Simulation summary

With PW91, we obtain for AuCu3Sn4 (space group C2/m, monoclinic) a ΔEf of -0.01 eV per atom.